DFT results

We ran HSE06+D3 on XeCl2 (I4/mmm) (remark: doubtful: two programs disagree under rVV10) and found that its mean distance from the Cl site to its first shell of neighbours is 1.971 Å.